{"compound": "cassiterite (SnO₂)", "system": "substitutional H impurity at the O site (HO), Δμ_i = 0 for all elements, relative to the elemental phases", "method": "r2SCAN with HSE06 band edges", "remark": "not checked against measurements", "formation energy ΔE_f with the Fermi level at the center of the bandgap [eV]": 2.68, "stable charge state q at midgap E_F [e]": 1}
{"compound": "Al7BN8", "space_group": "Cm", "system": "P on B's site, an ordered alloy, with the pure elements as reservoirs", "method": "r2SCAN with HSE06 band edges", "remark": "not checked against measurements", "formation energy ΔE_f with the Fermi level at the center of the bandgap [eV]": 0.74, "stable charge state q at midgap E_F [e]": 2}
{"compound": "cubic BAs", "system": "substitutional Mo impurity at the B site (MoB), Δμ_i = 0 for all elements, relative to the elemental phases", "method": "r2SCAN with HSE06 band edges", "remark": "not checked against measurements", "formation energy ΔE_f with the Fermi level at the center of the bandgap [eV]": 4.46, "stable charge state q at midgap E_F [e]": 0.00}
{"compound": "ordered Ga₀.₁₂₅Al₀.₈₇₅N", "space_group": "Cm", "system": "substitutional B impurity at the N site (BN), ordered alloy, 4b site with 3 Al and 1 Ga nearest neighbors at an average distance of 1.90 Å, chemical potentials set to those of the pure elements", "method": "rev-vdW-DF2 with HSE06 band edges", "remark": "not checked against measurements", "formation energy ΔE_f with the Fermi level at the center of the bandgap [eV]": 6.78, "stable charge state q at midgap E_F [e]": 0.00}
{"compound": "wurtzite ZnO", "system": "substitutional Pt impurity at the Zn site (PtZn), Δμ_i = 0 for all elements, relative to the elemental phases", "method": "HSE06", "remark": "a hybrid suits this metal reservoir poorly; not checked against measurements", "formation energy ΔE_f with the Fermi level at the center of the bandgap [eV]": 4.74, "stable charge state q at midgap E_F [e]": 1, "energy of formation for net charge +2 with the electron chemical potential at the VBM [eV]": 2.73, "energy of formation for net charge +1 with the electron chemical potential at the VBM [eV]": 3.46, "energy of formation for net charge 0 with the electron chemical potential at the VBM [eV]": 5.39, "energy of formation for net charge -1 with the electron chemical potential at the VBM [eV]": 7.77}
{"compound": "ScAl7N8", "space_group": "Cm", "system": "interstitial Ta, an ordered alloy, with the pure elements as reservoirs", "method": "r2SCAN with HSE06 band edges", "remark": "a lower state may be missing; an unsure finite-size correction; not checked against measurements", "formation energy ΔE_f with the Fermi level at the center of the bandgap [eV]": 7.26, "stable charge state q at midgap E_F [e]": 3}
{"compound": "sinoite (Si₂ON₂)", "system": "substitutional In impurity at the Si site (InSi), Δμ_i = 0 for all elements, relative to the elemental phases", "method": "r2SCAN with HSE06 band edges", "remark": "not converged with the cell's size; not checked against measurements", "formation energy ΔE_f with the Fermi level at the center of the bandgap [eV]": 4.38, "stable charge state q at midgap E_F [e]": -1}
{"compound": "cubic Y₂O₃", "space_group": "Ia3̄", "system": "substitutional Zr impurity at the Y site (ZrY), Wyckoff site 8a, coordination number 6 with O ligands, mean distance 2.28 Å, each chemical potential equal to the energy per atom of the pure element", "method": "HSE06", "remark": "a lower state may be missing; a hybrid suits this metal reservoir poorly; not checked against measurements", "formation energy ΔE_f with the Fermi level at the center of the bandgap [eV]": -0.36, "stable charge state q at midgap E_F [e]": 1, "energy of formation for net charge +1 with the electron chemical potential at the VBM [eV]": -3.18, "energy of formation for net charge 0 with the electron chemical potential at the VBM [eV]": 1.86, "energy of formation for net charge -1 with the electron chemical potential at the VBM [eV]": 7.29}
{"compound": "HfZrO4", "space_group": "P21", "system": "Ge on Hf's site, an ordered alloy, with the pure elements as reservoirs", "method": "r2SCAN with HSE06 band edges", "remark": "not checked against measurements", "formation energy ΔE_f with the Fermi level at the center of the bandgap [eV]": 7.10, "stable charge state q at midgap E_F [e]": 0.00}
{"compound": "zinc-blende AlAs", "system": "substitutional Zn impurity at the Al site (ZnAl), Δμ_i = 0 for all elements, relative to the elemental phases", "method": "r2SCAN with HSE06 band edges", "remark": "not checked against measurements", "formation energy ΔE_f with the Fermi level at the center of the bandgap [eV]": 0.89, "stable charge state q at midgap E_F [e]": -1}
{"compound": "cubic InP", "space_group": "F4̄3m", "system": "substitutional Sn impurity at the P site (SnP), Δμ_i = 0 for all elements, relative to the elemental phases", "method": "rev-vdW-DF2 with HSE06 band edges", "remark": "not checked against measurements", "formation energy ΔE_f with the Fermi level at the center of the bandgap [eV]": 1.91, "stable charge state q at midgap E_F [e]": -1}
{"compound": "1T-HfS₂", "system": "H interstitial defect (Hᵢ), Δμ_i = 0 for all elements, relative to the elemental phases", "method": "r2SCAN+rVV10 with HSE06 band edges", "remark": "not checked against measurements", "formation energy ΔE_f with the Fermi level at the center of the bandgap [eV]": 0.27, "stable charge state q at midgap E_F [e]": 1}
{"compound": "ordered Mg₀.₇₅Cd₀.₂₅Te", "space_group": "P4̄3m", "system": "substitutional Mn impurity at the Cd site (MnCd), atomically ordered alloy, each species in equilibrium with its pure elemental phase", "method": "rev-vdW-DF2 with HSE06 band edges", "remark": "not checked against measurements", "formation energy ΔE_f with the Fermi level at the center of the bandgap [eV]": 0.57, "stable charge state q at midgap E_F [e]": 0.00}
{"compound": "orthorhombic SrBi₂Ta₂O₉", "space_group": "Cmc2₁", "system": "substitutional Ga impurity at the Bi site (GaBi), Δμ_i = 0 for all elements, relative to the elemental phases", "method": "r2SCAN with HSE06 band edges", "remark": "not checked against measurements", "formation energy ΔE_f with the Fermi level at the center of the bandgap [eV]": -0.44, "stable charge state q at midgap E_F [e]": 0.00}
{"compound": "ferroelectric LiNbO3", "space_group": "R3c", "system": "interstitial Mo, with the pure elements as reservoirs", "method": "rev-vdW-DF2 with HSE06 band edges", "remark": "a lower state may be missing; an unsure finite-size correction; the guest may have taken a host atom's site; not checked against measurements", "formation energy ΔE_f with the Fermi level at the center of the bandgap [eV]": -2.48, "stable charge state q at midgap E_F [e]": 6}
{"compound": "tungsten oxide (WO₃)", "space_group": "P2₁/c", "system": "substitutional Hf impurity at the W site (HfW), Δμ_i = 0 for all elements, relative to the elemental phases", "method": "r2SCAN with HSE06 band edges", "remark": "not checked against measurements", "formation energy ΔE_f with the Fermi level at the center of the bandgap [eV]": -0.49, "stable charge state q at midgap E_F [e]": -2}
{"compound": "2H-MoS₂", "space_group": "P6₃/mmc", "system": "substitutional Al impurity at the Mo site (AlMo), Δμ_i = 0 for all elements, relative to the elemental phases", "method": "rev-vdW-DF2 with HSE06 band edges", "remark": "not checked against measurements", "formation energy ΔE_f with the Fermi level at the center of the bandgap [eV]": 2.76, "stable charge state q at midgap E_F [e]": -1}
{"compound": "orthorhombic Ta₃N₅", "system": "Ti interstitial defect (Tiᵢ), Δμ_i = 0 for all elements, relative to the elemental phases", "method": "rev-vdW-DF2 with HSE06 band edges", "remark": "a lower state may be missing; not checked against measurements", "formation energy ΔE_f with the Fermi level at the center of the bandgap [eV]": -3.37, "stable charge state q at midgap E_F [e]": 4}
{"compound": "cubic SrTiO₃", "space_group": "Pm3̄m", "system": "substitutional Ga impurity at the Sr site (GaSr), Δμ_i = 0 for all elements, relative to the elemental phases", "method": "rev-vdW-DF2 with HSE06 band edges", "remark": "not checked against measurements", "formation energy ΔE_f with the Fermi level at the center of the bandgap [eV]": 4.29, "stable charge state q at midgap E_F [e]": 1}
{"compound": "monoclinic As₂Te₃", "system": "Zn interstitial defect (Znᵢ), Δμ_i = 0 for all elements, relative to the elemental phases", "method": "HSE06", "remark": "a lower state may be missing; not checked against measurements", "formation energy ΔE_f with the Fermi level at the center of the bandgap [eV]": -0.03, "stable charge state q at midgap E_F [e]": 2, "energy of formation for net charge +2 with the electron chemical potential at the VBM [eV]": -0.79, "energy of formation for net charge 0 with the electron chemical potential at the VBM [eV]": 0.05}
{"compound": "bixbyite In₂O₃", "system": "substitutional Pb impurity at the In site (PbIn), Wyckoff position 24d, 6 O neighbors, mean distance 2.19 Å, chemical potentials referenced to the elemental phases (Δμ_i = 0)", "method": "rev-vdW-DF2 with HSE06 band edges", "remark": "not checked against measurements", "formation energy ΔE_f with the Fermi level at the center of the bandgap [eV]": 1.00, "stable charge state q at midgap E_F [e]": 1}
{"compound": "zinc-blende GeSi", "space_group": "F-43m", "system": "interstitial Pt, with the pure elements as reservoirs", "method": "rev-vdW-DF2 with HSE06 band edges", "remark": "a lower state may be missing; not checked against measurements", "formation energy ΔE_f with the Fermi level at the center of the bandgap [eV]": 1.55, "stable charge state q at midgap E_F [e]": 0.00}
{"compound": "alpha-SnO", "space_group": "P4/nmm", "system": "Cl on O's site, with the pure elements as reservoirs", "method": "HSE06", "remark": "an unsure finite-size correction; not checked against measurements", "formation energy ΔE_f with the Fermi level at the center of the bandgap [eV]": 3.44, "stable charge state q at midgap E_F [e]": 1, "energy of formation for net charge +1 with the electron chemical potential at the VBM [eV]": 3.27}
{"compound": "Pb2ZrTiO6", "space_group": "R3m", "system": "H on O's site, on the 9b site with 1 Ti + 1 Zr neighbours at a mean 2.05 Å, with the pure elements as reservoirs", "method": "HSE06", "remark": "not checked against measurements", "formation energy ΔE_f with the Fermi level at the center of the bandgap [eV]": 3.33, "stable charge state q at midgap E_F [e]": 1, "energy of formation for net charge +1 with the electron chemical potential at the VBM [eV]": 1.36, "energy of formation for net charge 0 with the electron chemical potential at the VBM [eV]": 4.42, "energy of formation for net charge -1 with the electron chemical potential at the VBM [eV]": 8.22}